[HSE06 on r2SCAN+rVV10 geometries] free-standing (101) slab of polar orthorhombic (Pca21) HfO2 with 6 cation layers, polar direction c, 36 Å² surface cell with 1 F⁻ attached to the positive face and 1 O exchanged for F on the negative face (remark: not checked against measurements; the k-mesh can miss a band edge): electron affinity (EA) based on the bulk conduction band edge, on the face with positive polarisation charge = 2.03 eV, electron affinity from the bulk CBM at the negative polar surface = 2.41 eV